DFT (r2SCAN) gives Ca3Ir2In2 (Pbcm, no. 57) a magnetic moment per atom of 0.00 μ_B/atom.
DFT (r2SCAN) gives Hf2ZnN (P63/mmc) a magnetic moment per atom of 0.00 μ_B/atom.
DFT (r2SCAN) predicts that DyPdAl (Pnma) (remark: 4f moments left out) has a magnetic moment per atom of 0.00 μ_B/atom.
r2SCAN+rVV10 gives BaLa2MgO5 (Immm, no. 71) a magnetic moment per atom of 0.00 μ_B/atom.
r2SCAN+rVV10 gives Li2ZrN2 (P-3m1, no. 164) a magnetic moment per atom of 0.00 μ_B/atom.
DFT (r2SCAN) gives Mg2OS (Pmmn, no. 59) a magnetic moment per atom of 0.00 μ_B/atom.
r2SCAN+rVV10 predicts that CrGe7As8Te20 (P1, no. 1) (remark: the magnetic order is undecided) has a magnetic moment per atom of 0.11 μ_B/atom.
r2SCAN+rVV10 predicts that Li2Pd2H (P4/mmm, no. 123) has a magnetic moment per atom of 0.00 μ_B/atom.
r2SCANh predicts that Sr16Ge15NbO48 (Fm-3m, no. 225) has a magnetic moment per atom of 0.00 μ_B/atom.
DFT (r2SCAN) gives ErAu2 (I4/mmm, no. 139) (remark: 4f moments left out) a magnetic moment per atom of 0.00 μ_B/atom.
r2SCAN+rVV10 predicts that MnCd4In8Sn3As16 (I-4m2, no. 119) has a magnetic moment per atom of 0.00 μ_B/atom.
r2SCANh predicts that Ag8Cd16Al7SbS32 (I-42m, no. 121) has a magnetic moment per atom of 0.00 μ_B/atom.